Q: What does DFT-LDA give for antipolar Pbca HfO₂ co-doped with 3.12% V on the cation sublattice and 1.56% N on the anion sublattice (stress-free, Hf₃₁VO₆₃N SQS supercell, one configuration) (remark: not checked against measurements)?
A: The shortest edge of the pseudocubic cell is 4.938 Å, the middle edge of the pseudocubic cell is 4.993 Å and the longest edge of the pseudocubic cell is 5.169 Å.

Task: estimate the LAK on r2SCAN geometries result for an O atom (bonded to 1 In, 1 Ga and 2 Zn; 2.53 Å from the defect) at interstitial H (charge -1; as H on metal; nearest metals Zn at 1.7 Å, In at 1.9 Å, Zn at 2.4 Å, In at 3.1 Å and Ga at 3.5 Å) in amorphous InGaZnO₄ (remark: such values missed their lab check; a learned potential made the glass; usually not the lowest form at this charge).
Answer: quadrupole coupling C_Q of ¹⁷O 2.73 MHz